DFT results

Within GGA-PBEsol, SrAgBi (F-43m, #216) is found to have a bulk modulus of 45 GPa.